Calculated properties

In_Hf near the a-HfO2/a-InGaZnO4 interface, 1.5 Å into the amorphous HfO2 from interface 1, at a site bonded to 6 O
functional: DFT-HSE06
remark: one site in one model; a metastable level; this method missed its lab check; includes rebonding
ε_vert(0→-1) − E_VBM(a-InGaZnO4): 2.45 eV
structural relaxation energy after vertical charging, q = 0 to q = -1: 1.53 eV
mass-weighted distortion ΔQ (0/-1): 10.6 amu^½ Å